DFT results

ABC-type thermal ALD of Ru on Ru(0001) (A = RuH2(PF3)4, B = HI, C = H2), doses: 10 Pa for 2 s then 100 Pa for 10 s then 100 Pa for 10 s, with 5 s purges / a mean-field microkinetic model on optB88-vdW//rev-vdW-DF2 (worse than guessing on published processes) (remark: this model missed its lab check; unlimited, CVD-like growth from an endless supply of gas) / net growth per cycle (GPC) of Ru at 100 °C 0.25 atoms/nm² / net growth per cycle (GPC) of Ru at 300 °C 0.22 atoms/nm² / net growth per cycle (GPC) of Ru at 400 °C 0.56 atoms/nm²